First-principles data

- hydroxylated (0001) surface of wurtzite ZnO with 5.6 bridging OH groups per nm², O atom (in HO2; bonded to O, and to 2 Zn of the surface) of the adsorbed product of the step OH* + H2O2 → OOH* + H2O, surface coverage 0.92 nm⁻²: r2SCAN ΔSCF on r2SCAN+rVV10 geometries (remark: the slab has an unscreened polarization field; the product may have lower forms; less sure, as electrons probably drifted into a level that the hole pulls down) O 1s core-level shift from the substrate line (final-state part only) 0.62 eV